Computed values

| crystal | case | theory | remark | core-level Ru 3d5/2 binding-energy shift (relative to Ru bonded to 7 C in gaseous Ru(dmbd)(CO)3, after adding the adsorbate-free surface's work function) [eV] | initial-state part of the Ru 3d5/2 shift (relative to Ru bonded to 7 C in gaseous Ru(dmbd)(CO)3, after adding the adsorbate-free surface's work function) [eV] | final-state (screening) part of the Ru 3d5/2 shift (relative to Ru bonded to 7 C in gaseous Ru(dmbd)(CO)3, after adding the adsorbate-free surface's work function) [eV] |
|---|---|---|---|---|---|---|
| clean (110) surface of RuAl | Ru atom (bonded to 7 C, and to 2 Al of the surface) of intact adsorbed tricarbonyl(2,3-dimethylbutadiene)ruthenium, coverage 1.00 per nm² | r²SCAN ΔSCF on r²SCAN+rVV10 geometries | not checked against measurements; at best metastable, as a reacted form is lower; less sure for a transition metal in a compound | -2.39 | 0.04 | -2.43 |